HfAgCuIn, film with its surfaces parallel to the (110) planes, ≈14 Å thick, Ag → Pd substitution at the outermost Ag sites; DFT (r2SCAN); work function: 4.43 eV
BaAg2SnSe3Te in P1, Cd substituting for Ag (site 1 of 2), 1 in 8; DFT-PBEsol; computed HOMO-LUMO energy gap ΔEHL: 0.000 eV
Sn2Si3C2Ge3 in I-4m2, (100) surface, 5.6 Å film; DFT-PBEsol (remark: doubtful: the cells may differ in a second way, such as a distortion that only some of them made, so their differences needn't come from the stated change); surface energy: 1.09 J m⁻²
Sc6AlN7 in C2/m, neutral Sc vacancy (site 3 of 3), 42-atom cell, from the pure elements; DFT-PBEsol; E_form: 9.40 eV
ScRh2PtB in P4/mmm, neutral Pt on the Rh site (PtRh), relative to the pure elements, supercell of 30 atoms; DFT (r2SCAN); E_form: 0.45 eV
Sr2AsI in R-3m, Ba substitutional on Sr (BaSr), on 1 of 14 sublattice sites; hybrid DFT (HSE06); computed largest eigenvalue gap in the neighborhood of the Fermi level: 2.184 eV; computed HOMO-LUMO energy gap ΔEHL: 2.184 eV
rubidium hydrosulfide(010) surface in P21/m, 15.1-Å-thick slab; DFT-PBEsol; CBM depth below vacuum: 1.76 eV
BaPdPb3 in Fmm2; MACE-MPA-0 (machine-learned potential); V/N: 31.0 Å3/atom
cobalt(0001) surface in P6/mmm, 11.2-Å-thick slab; DFT (LDA); computed VBM–CBM gap: 0.00 eV [expt.: bulk Co (P63/mmc): band gap = 0 eV (a metal, no gap)]
BSi2As in I-42d, (110) surface, 7.2 Å film; LAK (remark: doubtful: it includes the strain energy of another functional's geometry); surface energy: 1.70 J m⁻²
CuNiIrS4 in Imma, Mn substitutional on Ni (MnNi), on 1 of 4 sublattice sites; optB88-vdW; density of states N(E) averaged over approximately EF ± 0.4 eV: 0.473 states/eV per atom; DOS spin polarization near EF: -2.34 %; total spin moment ms of the cell: 2.641 μB; largest atomic spin magnetic moment: 2.551 μB
Ba9BiAs2O3 in P-3m1; DFT (r2SCAN); density of states N(E) averaged over approximately EF ± 0.4 eV: 0.507 states/eV per atom
Hf2TaS3Se3 in R3; HSE06+D3(BJ) (remark: doubtful: it includes the strain energy of another functional's geometry); enthalpy of formation: -1.44 eV atom⁻¹
Ti3Zn2N(001) surface in P4132, 10.1-Å-thick slab; DFT (r2SCAN); mean nearest-neighbour distance: 2.172 Å; z_max − z_min of the slab's atomic positions: 9.488 Å; shortest interatomic distance: 1.837 Å
Ag2Cu3Al2 in R3m; r2SCAN+D3(BJ); density of states N(E) averaged over approximately EF ± 0.4 eV: 0.290 states/eV per atom
CdN6 in C2; DFT (r2SCAN); theoretical density: 3.302 g/cm³; mean nearest-neighbour distance: 1.321 Å; a-axis length: 13.89 Å; cell length b: 5.365 Å; lattice constant c: 5.418 Å; β angle of the conventional unit cell: 101.8 degrees [expt.: CdN6 (phase not stated): density = 3.24 g/cm³ (orthorhombic)]
NbRh2Zn(100) surface in I4/mmm, 4.0-Å-thick slab; optB88-vdW; density of states N(E) averaged over approximately EF ± 0.2 eV: 1.030 states/eV per atom
Nb6CN2(10-10) surface in P-31m, 18.4-Å-thick slab; DFT (r2SCAN); work function: 3.58 eV
HoCd2(11-20) surface in P6/mmm, 9.8-Å-thick slab; DFT-PBEsol (remark: doubtful: the run may have ended in a false, metastable or unconverged electronic or spin state); surface energy: 1.07 J m⁻²
Ta5W3 in Im-3m; DFT-PBEsol; density of states N(E) averaged over approximately EF ± 0.4 eV: 0.913 states/eV per atom; highest Gamma-point phonon wavenumber of the calculated cell: 197.0 1/cm
TaNbInC(11-20) surface in P-6m2, 7.9-Å-thick slab; hybrid DFT (HSE06); work function: 3.72 eV
SrSnS3 in Cmcm; CAM-B3LYP; computed largest eigenvalue gap in the neighborhood of the Fermi level: 3.704 eV; computed HOMO-LUMO energy gap ΔEHL: 3.704 eV
Rh3GeBi2 in Cmc21; r2SCAN+D3(BJ); V/N: 18.7 Å3/atom
CrNi4 in I4/m; DFT-PBEsol; V/N: 10.4 Å3/atom
Fe3Ni in Pm-3n, Pt substituting for Ni, 12.5% Pt; DFT (r2SCAN); density of states N(E) averaged over approximately EF ± 0.4 eV: 0.587 states/eV per atom; DOS spin polarization near EF: -56.02 %; total spin moment ms of the cell: 72.68 μB; largest atomic spin magnetic moment: 2.865 μB
Sn3Si11C2 in P3m1, P substituting for Si (site 10 of 11), 2.27% P; DFT (LDA) (remark: doubtful: the cells may differ in a second way, such as a distortion that only some of them made, so their differences needn't come from the stated change); density of states N(E) averaged over approximately EF ± 0.4 eV: 0.162 states/eV per atom
Hf3Si2(100) surface in P4/mbm, 7.0-Å-thick slab; DFT-PBEsol; density of states N(E) averaged over approximately EF ± 0.2 eV: 1.040 states/eV per atom
ordered Cd0.375Hg0.625Se in Pm, Bi substitutional on Cd (BiCd) (site 1 of 3), on 1 of 6 sublattice sites; DFT (r2SCAN); computed HOMO-LUMO energy gap ΔEHL: 0.000 eV
ZrNi2Ge3 in I4/mmm; DFT (LDA) (remark: doubtful: it includes the strain energy of another functional's geometry); enthalpy of formation: -0.50 eV atom⁻¹
SrIrBN(100) surface in P4/nmm, 13.1-Å-thick slab; HSE12; work function: 3.63 eV
Ba2Pd6SnSb in C2/m, neutral missing Pd atom (VPd) (site 1 of 2), supercell size: 30 atoms; GAM; density of states N(E) averaged over approximately EF ± 0.4 eV: 0.449 states/eV per atom
Pd2AsSe in P21/c, neutral native Se interstitial (Se_i), supercell size: 32 atoms; hybrid DFT (HSE06); density of states N(E) averaged over approximately EF ± 0.4 eV: 0.346 states/eV per atom